Q: What does HSE give for oxygen-vacancy–nitrogen complex near the interface of an amorphous Al2O3 film on amorphous InGaZn4O7 (6.4 Å from interface 1 on the amorphous InGaZn4O7 side) (remark: one site in one model; shallow levels aren't counted; the passivant doesn't stay bonded at the defect; a nearby site is lower; a lower state of another sort isn't counted; includes a wider rearrangement of the stack; a more oxidized form may be more stable)?
A: The stable charge with the Fermi level at the VBM of amorphous InGaZn4O7 is 5 e.

Task: estimate the r²SCAN result for zinc substituting for hafnium near the interface of amorphous HfO2 on amorphous InGaZn4O7 (interface 1, depth 5.9 Å into a-HfO2, 6 oxygen neighbors) (remark: one site in one model; shallow levels aren't counted; includes a wider rearrangement of the stack).
Answer: stable charge with the Fermi level at the VBM of amorphous InGaZn4O7 0.00 e and stable charge with the Fermi level at the CBM of amorphous InGaZn4O7 -2 e